Crystal, Space group, Case, Theory, Result
cubic InCdBa₂, Fm-3m, -, hybrid DFT (HSE06), frequency of the lowest Γ-point optical mode (negative values denote imaginary frequencies) 48.01 1/cm
cubic Cu₂Si, Fm-3m, -, WC, frequency of the lowest Γ-point optical mode (negative values denote imaginary frequencies) 178.2 1/cm
rhombohedral Al₂Mg₃O₆, R3m, -, PET-MAD-S 1.6 (machine-learned potential), "frequency of the lowest Γ-point optical mode (negative values denote imaginary frequencies) 85.88 1/cm; mean κ_lat (T = 300 K) 9.643 W/(m·K); κL (⊥ c, 300 K) 10.41 W/(m·K); κph ∥ c at room temperature 8.104 W/(m·K); mean κ_lat of the monoisotopic crystal at room temperature 9.831 W/(m·K)"
trigonal RuZrHfN₃, P3m1, -, DFT (PBEsol), frequency of the lowest Γ-point optical mode (negative values denote imaginary frequencies) 114.8 1/cm
Sb2SnSe5, P1, -1.6% biaxial strain in the (001) plane, r2SCAN+D3(BJ), frequency of the lowest Γ-point optical mode (negative values denote imaginary frequencies) 37.49 1/cm
chalcopyrite AlAgS₂, I-42d, (110) in-plane biaxial strain of -1.2%, PET-OMat-S (machine-learned potential), frequency of the lowest Γ-point optical mode (negative values denote imaginary frequencies) 32.03 1/cm
tetragonal B₄NAs₂Sb, I-42m, at 0.5 GPa, DFT (r2SCAN), frequency of the lowest Γ-point optical mode (negative values denote imaginary frequencies) 193.2 1/cm
orthorhombic ordered Hg₀.₈Cd₀.₂Se₀.₄Te₀.₆, Imm2, -, Stillinger-Weber (force field), frequency of the lowest Γ-point optical mode (negative values denote imaginary frequencies) 32.35 1/cm
CdSb2, Pna21, -, DFT (r2SCAN), frequency of the lowest Γ-point optical mode (negative values denote imaginary frequencies) 30.97 1/cm; mean κ_lat (T = 300 K) 3.386 W/(m·K); mean κ_lat of the monoisotopic crystal at room temperature 3.402 W/(m·K)
rhombohedral ordered Ge₀.₇Si₀.₃, R3m, (11-20) in-plane biaxial strain of +0.8%, DFT (r2SCAN), frequency of the lowest Γ-point optical mode (negative values denote imaginary frequencies) 55.02 1/cm
LaSc2Al3, P4/mmm, -, DFT (PBEsol), frequency of the lowest Γ-point optical mode (negative values denote imaginary frequencies) 97.92 1/cm
tetragonal Zr₄Sc, I4/m, -, PET-OMat-S (machine-learned potential), frequency of the lowest Γ-point optical mode (negative values denote imaginary frequencies) 95.83 1/cm